Calculated properties

AlAs (aluminium arsenide), -3% biaxial strain in the (001) plane, other dimensions held by GW (G0W0 from LDA) -> calculated Eg^dir 2.791 eV; vs experiment: unstrained AlAs (zincblende, F-43m): smallest direct gap = 2.95 eV (300 K)